copper indium gallium selenide Cu2InGaSe4 (space group I-4) by optB88-vdW (remark: doubtful: it includes the strain energy of another functional's geometry) -> enthalpy of formation -0.36 eV per atom
intermetallic CrFe4Rh (space group F-43m), +0.75% biaxial strain parallel to (001) by PBEsol (remark: doubtful) -> average volume per atom 11.6 Å3/atom
Al3LaPd2RhY2 (space group Amm2) by PBEsol+SOC -> electronic DOS in a window of about ±0.2 eV centered on the Fermi energy 0.705 states/eV per atom
zinc-blende cadmium telluride, under +1.5% shear between [001] and [110] by r2SCAN -> theoretical band gap 1.12 eV [measured: unstrained CdTe (cubic, F-43m): band gap = 1.45 eV]
copper iron selenide CuFe2Se4 (space group C2/m) by HISS (remark: doubtful: it relaxed to a cell whose proportions differ from the given one's by over 8%) -> theoretical band gap 0.00 eV
C2H3As (space group Cmc21) by vdW-DF2 -> direction-averaged hole mass mh (harmonic mean) 1.862 m_0
intermetallic RhCo3Ni2 (space group Amm2) by r2SCAN -> enthalpy of formation 0.00 eV per atom
intermetallic SrMgAl4 (space group P6/mmm) by r2SCAN -> bulk modulus B 48 GPa
Y2Ir2Co (space group Immm) by N12 -> magnetization M 0.20 Bohr magnetons per atom
tin indium selenide SnIn4Se7 (space group P-3m1) by r2SCAN+rVV10 -> modulus of rigidity (Hill average) 18.27 GPa, Hill Young's modulus EH 47.42 GPa, elastic constant C11 92.78 GPa, elastic constant C12 40.84 GPa, elastic constant C13 20.93 GPa, elastic constant C33 40.52 GPa
Hg4SSe2Te (space group Pmm2), at 2 gigapascals by PBEsol -> average volume per atom 28.3 Å3/atom
C6H4ClNO2 (space group P-1), at 1.5 gigapascals by HSE06+D3 -> theoretical Eg (direct) 4.522 eV
lead cadmium tin selenide Pb2Cd2SnSe5 (space group P-1), at 1 gigapascals by PBEsol -> average volume per atom 25.0 Å3/atom
K2NiF4-type calcium orthogermanate by revTPSS -> effective mass of electrons 0.40 m_0
MnNb3Si2Sn2 (space group P-6m2), at the lattice parameters of Nb3TiSi2Sn2 by HSEsol -> electronic DOS in a window of about ±0.4 eV centered on the Fermi energy 0.350 states/eV per atom, degree of spin polarisation around EF 0.54 %, highest spin magnetic moment among all atomic sites 3.569 Bohr magnetons
CP2S3Y6 (space group C2/m), under +4.5% shear between [100] and [010] by OFR2 -> electronic DOS in a window of about ±0.4 eV centered on the Fermi energy 0.262 states/eV per atom
Ga (space group R-3m), -2.25% biaxial strain in the (0001) plane by BEEF-vdW (remark: doubtful) -> strain energy 6.847 meV per atom
S2Se4W3 (space group P3m1), +1.5% [11-20] uniaxial strain, lateral dimensions fixed by GFN1-xTB (tight binding) (remark: doubtful: it relaxed to a cell whose proportions differ from the given one's by over 8%) -> effective mass of electrons 0.55 m_0
C10H12N2 (space group P21/c), at 2 gigapascals by PBEsol+D3(BJ) -> effective mass of electrons 1.26 m_0
tungsten diarsenide (space group Cmc21), -0.5% strain applied along the [001] axis by PBEsol -> average volume per atom 16.8 Å3/atom
lanthanum copper nitride La2CuN3 (space group Immm), +1.2% biaxial strain parallel to (100) by PBEsol -> electronic DOS in a window of about ±0.2 eV centered on the Fermi energy 0.695 states/eV per atom, degree of spin polarisation around EF -17.21 %, highest spin magnetic moment among all atomic sites 0.083 Bohr magnetons, strain energy 3.932 meV per atom, average in-plane normal stress (+ tensile, − compressive) 3.349 GPa
TlVF8 (space group Amm2) by PET-MAD-S 1.6 (machine-learned potential) -> bulk modulus B 49 GPa
gold silver phosphide Au5AgP (space group P4/mmm) by r2SCAN (remark: doubtful: two programs disagree under PBEsol) -> reflectance at 589 nm 65.78 %, extinction coefficient at 589 nm 3.693, n at 193 nm 1.334
intermetallic Sc3Pd2Al4 (space group P-6) by rMS-RPBEl -> average volume per atom 18.2 Å3/atom
C9H4IN3S2 (space group P21/c) by rVV10 (remark: doubtful: it relaxed to a cell whose proportions differ from the given one's by over 8%; without LO-TO splitting) -> maximum zone-center phonon frequency (no LO-TO splitting) 3147 cm^-1
titanium monoboride (space group I41/amd) by AM05 -> electronic DOS in a window of about ±0.2 eV centered on the Fermi energy 0.561 states/eV per atom
AsCa4ClSe2 (space group I4/mmm) by r2SCAN -> average volume per atom 26.2 Å3/atom
C6H3F3 (space group C2/c), at 4.5 gigapascals by SevenNet-l3i5+D3(BJ) (machine-learned potential) (remark: doubtful: it relaxed to a cell whose proportions differ from the given one's by over 8%) -> softest optical mode frequency at q = 0 (negative if unstable) -38.27 cm^-1
C26H8Br2F14N2O4 (space group P-1) by r2SCAN+D3(BJ) (remark: doubtful: two programs disagree under rVV10) -> effective mass of electrons 3.77 m_0
CGeSi3 (space group Imm2) by r2SCAN -> density ρ 3.524 g/cc, mean nearest-neighbour (NN) spacing 2.060 Å, lattice parameter along the a axis 3.530 Å, cell parameter along the b axis 17.75 Å, length of lattice vector c 5.079 Å, average nearest-neighbor distance at the 4-coordinate C site 1.977 Å
Al3Ca3O14Sn2Ta (space group P321) by PBEsol -> average volume per atom 12.7 Å3/atom
aluminum fluoride Al2F3 (space group C2/m), at the lattice parameters of In2F3 by r2SCAN -> energy at which optical absorption first reaches 10 per micrometre 1.120 eV, reflectance at 589 nm 10.05 %, n at 589 nm 1.241, extinction coefficient at 589 nm 0.705, n at 193 nm 1.367, extinction coefficient at 193 nm 1.085